Simulation summary

We ran GGA-PBE on orthorhombic SrNiO2 in No. 62 (remark: doubtful: it includes the strain energy of another functional's geometry) and found that its enthalpy of formation is -1.8 eV/atom.
We ran SCAN on monoclinic HfNb3O8 in No. 12 (remark: doubtful: it includes the strain energy of another functional's geometry) and found that its enthalpy of formation is -2.9 eV/atom.